Computed values

F_O in amorphous In-Zn oxide (In:Zn = 1:5) (O site with original O–Zn bond lengths of 1.95, 1.96, 1.96 and 2.01 Å, E$_F$ at the CBM, referenced to ½F$_2$ and ½O$_2$) was studied in hybrid DFT (HSE06) (remark: a learned potential made the glass; not checked against measurements; one site in one model), where its defect formation energy, q = +1 equals -0.83 eV. Within RPBE on rescaled rev-vdW-DF2 geometries, Mo in place of one Si atom 3.1 Å below the Si-terminated C54-TiSi2(111) surface (axes a < b < c) (remark: the same calculation in rev-vdW-DF2 missed its lab check on pure metals; the clean surface is partly reconstructed) is found to have a substitution energy of Mo for Si relative to bulk Mo and bulk Si of 1.05 eV and an energy change on moving the impurity to this site from an equivalent site 4.4 Å below the surface of -0.52 eV. Sn$_4$Ir$_4$Sr$_3$ [#217] (DFT-r2SCAN optimised crystal structure) was studied in r2SCAN + SOC + Boltzmann transport with a constant mean free path (remark: not checked against measurements), where its relative resistivity change in a transverse magnetic field (orbital effect, averaged over three axes, B times mean free path of 100 T nm) equals 3.3 %, its relative resistivity change in a transverse magnetic field (orbital effect, averaged over three axes, B times mean free path of 1000 T nm) equals 84 %, its orbital contribution to the longitudinal magnetoresistance at Bλ = 100 T nm, averaged over x, y and z equals 1.7 % and its orbital contribution to the longitudinal magnetoresistance at Bλ = 1000 T nm, averaged over x, y and z equals 26 %. the gas-phase reaction BCl3(NH3) → BCl3 + NH3 was studied in a collision-limit estimate on PBE0-D3(BJ) (remark: not checked against measurements), where its log10 of an upper bound on the high-pressure rate constant in s⁻¹ at 200 °C equals 6.3, its log10 of an upper bound on the high-pressure rate constant in s⁻¹ at 300 °C equals 8.3 and its log10 of an upper bound on the high-pressure rate constant in s⁻¹ at 400 °C equals 9.6.